DFT results

Within DFT-PBEsol, IrAgCu2Al4 (#156) (uniaxial strain ∥ [0001]: -1.6%) is found to have a volume of 15 Å³/atom. Within LDA (VWN), A15 Mo3Pt (Pm-3n) (at 5 GPa) is found to have a density of states within about 0.2 eV of the Fermi level of 1.026 states/eV per atom. Within DFT-PBEsol, MgCu2WN4 (#121) is found to have a volume of 12 Å³/atom. B8 BaO (external pressure of 16 GPa) was studied in DFT (LDA), where its volume equals 17 Å³/atom.